First-principles data

Q: What does harmonic transition-state theory on r²SCAN+rVV10//rev-vdW-DF2 give for the conversion of adsorbed CCHCH2CO and adsorbed oxygen into adsorbed CCHCHCO and adsorbed OH on Ru(0001) (remark: the same calculation in rev-vdW-DF2 missed its lab check on barriers)?
A: The log10(k_f/s⁻¹) at 200 °C, per site at unit coverages is -0.3, the log10(k_f/s⁻¹) at 300 °C, per site at unit coverages is 2.1, the log10(k_f/s⁻¹) at 400 °C, per site at unit coverages is 3.8 and the log10 of the reverse rate coefficient in s⁻¹ per surface site at 300 °C, for unit coverages of the reacting species is 3.9.

Q: What does harmonic transition-state theory on rev-vdW-DF2 give for PFO(ads) → PO(ads) + F(ads) on the Mo(110) surface (remark: this method missed its lab check on barriers)?
A: The log10 of the forward rate constant in s⁻¹ at 200 °C is 6.8, the log10 of the forward rate constant in s⁻¹ at 300 °C is 7.9, the log10 of the forward rate constant in s⁻¹ at 400 °C is 8.7 and the log10 of the reverse rate coefficient in s⁻¹ per surface site at 300 °C, for unit coverages of the reacting species is 1.0.